{"compound": "CrF5", "space_group": "Pbcm", "system": "Mn substituting for Cr, 1 in 4", "method": "DFT-r2SCAN", "theoretical widest gap near the Fermi level [eV]": 0.521, "theoretical gap between filled and empty levels [eV]": 0.068}
{"compound": "4H-SiC", "space_group": "P63mc, No. 186", "system": "substitutional arsenic on the carbon site (site 2 of 2), site fraction 1/36", "method": "DFT-r2SCAN", "theoretical widest gap near the Fermi level [eV]": 2.348, "theoretical gap between filled and empty levels [eV]": 0.000, "expt.": "undoped SiC (4H, P63mc): band gap 3.26 eV (300 K)"}
{"compound": "hexagonal GaS", "system": "substitutional manganese on the gallium site, site fraction 1/16", "method": "RS-DDH", "theoretical widest gap near the Fermi level [eV]": 1.192, "theoretical gap between filled and empty levels [eV]": 0.834, "net spin moment of the cell [μB]": 4, "largest spin moment on one atom [μB]": 4.074, "expt.": "undoped GaS (P63/mmc): band gap 2.5 eV"}
{"compound": "Ga4Al2N5P", "space_group": "R3, No. 146", "system": "substitutional oxygen on the nitrogen site (site 3 of 3), site fraction 1/10", "method": "N12-SX", "theoretical widest gap near the Fermi level [eV]": 1.507, "theoretical gap between filled and empty levels [eV]": 0.481, "net spin moment of the cell [μB]": 0.996, "largest spin moment on one atom [μB]": 0.133}